Simulation summary

Within HISS, F on O's site in amorphous InGaZnO4 of low density (5.24 g/cm³) (at an O site originally bonded to Zn at 1.86 Å, Zn at 1.89 Å, In at 2.05 Å) (remark: a learned potential made the glass; not checked against measurements; one site in one model; includes a lasting rearrangement of the glass) is found to have a transition level below conduction band (+1/-1) of -0.41 eV.
Ru on a lattice site (Ru_C) in carbon [#227] (global-minimum configuration found for each charge state) was studied in r2SCAN, where its relaxation volume (charge -1, Fermi level at the valence band top) equals 13.1 Å³, its relaxation volume (charge -1, Fermi level at the conduction band bottom) equals 12.3 Å³, its slope of the formation energy with tensile biaxial strain in the (001) plane (charge -1, Fermi level at the valence band top) equals -657 meV/%, its slope of the formation energy with tensile strain under uniaxial stress along [110] (charge -1, Fermi level at the valence band top, minimum over orientations) equals -348 meV/% and its slope of the formation energy with tensile strain under uniaxial stress along [110] (charge -1, Fermi level at the valence band top, maximum over orientations) equals -300 meV/%.
Within RPBE//rev-vdW-DF2, CH2C(C)C(C)CHCHCC* → CH2C(C)C(C)CHCHC* + C* on Ru(0001) is found to have an activation barrier from the adsorbed reactant of 0.97 eV.
a rearranged form of α-cristobalite SiO2(101) with NH2 (A = 1.63 nm² per surface cell) was studied in HSE06//r²SCAN+rVV10 (remark: the surface is metastable, as it has a lower form), where its highest occupied level of the slab's upper half (relative to vacuum) equals -6.72 eV and its lowest unoccupied level of the slab's upper half (relative to vacuum) equals -0.58 eV.